Simulation summary

amorphous SiO2 with 4.1 OH per nm², C atom (in a molecule with no bond to the surface; bonded to H, 2 C and Ru; one of 5 alike) of intact adsorbed RuCpEt(CO)2, coverage 0.69 per nm² by r²SCAN ΔSCF on r²SCAN+rVV10 geometries (remark: not checked against measurements; one small patch, and a learned potential made the glass; the surface is metastable, as it has a lower form) -> core-level C 1s binding-energy shift (relative to C bonded to H, 2 C and Ru in gaseous RuCpEt(CO)2) -0.54 eV, initial-state part of the C 1s shift (relative to C bonded to H, 2 C and Ru in gaseous RuCpEt(CO)2) 0.11 eV
reaction Ru(Cp)* → Ru* + (Cp)* on Al-terminated RuAl(100) precovered with 7.4 Al per nm², 1.07 nm² of surface per periodic cell by harmonic transition-state theory on RPBE//rev-vdW-DF2 (remark: DFT didn't follow the whole path) -> log10(kf/s⁻¹) at 200 °C -9.0, log10(kf/s⁻¹) at 300 °C -5.1, log10(kf/s⁻¹) at 400 °C -2.4, lg(k_rev/s⁻¹) at 300 °C, site-normalised, unit coverages 12.9
gaseous PtF(acac), name: (acetylacetonato)fluoroplatinum by G0W0@ωB97X-D3(BJ)//ωB97X-D3(BJ) (remark: not checked against measurements) -> binding energy of occupied level 7, counted from the highest, with levels of like energy grouped 12.2 eV, binding energy of occupied level 8, counted from the highest, with levels of like energy grouped 12.7 eV, binding energy of occupied level 9, counted from the highest, with levels of like energy grouped 13.0 eV, binding energy of occupied level 10, counted from the highest, with levels of like energy grouped 13.7 eV, binding energy of occupied level 11, counted from the highest, with levels of like energy grouped 13.8 eV, binding energy of occupied level 12, counted from the highest, with levels of like energy grouped 14.0 eV
reaction Al(MeCp)* → Al* + (MeCp)* on Al-terminated D023-ZrAl3(110) by r²SCAN+rVV10//rev-vdW-DF2 (remark: the same calculation in rev-vdW-DF2 missed its lab check; DFT didn't follow the whole path) -> activation barrier relative to the adsorbed reactant 0.76 eV, transition-state energy relative to the gas-phase reactant -1.48 eV